Calculated properties

crystal & space group & theory & net spin moment [μ_B/atom] \\
\hline
RbPuBr5 & C2/c & r2SCAN+rVV10 & 0.00 \\
tetragonal Sr2Eu2Sb2O & I4/mmm & r2SCAN+rVV10 & 2.00 \\
orthorhombic YbIrO3 & Cmcm & DFT (r2SCAN) & 0.20 \\
BaGeN & C2/m & DFT (r2SCAN) & 0.00 \\
La3Y2Mg3 & Immm & DFT (r2SCAN) & 0.11 \\
tetragonal FeCu4Au5 & P4/mmm & DFT (r2SCAN) & 0.00 \\
monoclinic Tl3La2UTe6 & C2/m & r2SCAN+rVV10 & 0.00 \\
PbUF6 & Cmme & r2SCAN+U & 0.00 \\
trigonal CsVMo2O8 & P-3m1 & r2SCAN+U & 0.00 \\
monoclinic CsCr5Se8 & C2/m & DFT (r2SCAN) & 1.07 \\
monoclinic GdIBr & Pm & r2SCAN+rVV10 & 0.00 \\
triclinic C10H8MnN6O4S2 & P-1 & r2SCAN+rVV10 & 0.00 \\
AgNiF4 & Cmmm & r2SCAN+U & 0.17 \\
Cr2PaSe6 & C2/m & r2SCAN+rVV10 & 0.62 \\
tetragonal Rb4U3NpO12 & I4/mmm & r2SCAN+U & 0.00 \\
monoclinic Co2Ni5Pt2 & C2/m & DFT (r2SCAN) & 0.95 \\
triclinic Li3Ni(BO3)2 & P-1 & r2SCAN+U & 0.00 \\
monoclinic YSc & Cm & DFT (r2SCAN) & 0.00 \\
LaCo2Ge2 & P4/nmm & DFT (r2SCAN) & 0.00 \\
monoclinic Na2Yb(CO3)2F & C2/c & DFT (r2SCAN) & 0.08 \\
rhombohedral Tl3Np3TiS8 & R-3m & r2SCAN+rVV10 & 0.80 \\
monoclinic FeAl2I8 & C2/m & r2SCAN+U+rVV10 & 0.00 \\
hexagonal Mg14CrCu & P-6m2 & DFT (r2SCAN) & 0.00 \\
triclinic Cu4O(AsO4)2 & - & r2SCAN+U & 0.00 \\
BaCo2GeP & I4mm & DFT (r2SCAN) & 0.00 \\
orthorhombic Ta6Fe5Rh & Immm & DFT (r2SCAN) & 0.54 \\
triclinic NaCu2NpCl8 & P-1 & r2SCAN+rVV10 & 0.17 \\
tetragonal Zr3Mn2Fe & P4/mmm & DFT (r2SCAN) & 1.01 \\
monoclinic CrPSeS3 & C2/m & r2SCAN+rVV10 & 0.00 \\
YbPa3O8 & Pm-3m & DFT (r2SCAN) & 0.08 \\
Eu3CrO6 & Cmc21 & DFT (r2SCAN) & 2.10 \\
tetragonal La2CoTi3O10 & I-4m2 & r2SCAN+U & 0.00 \\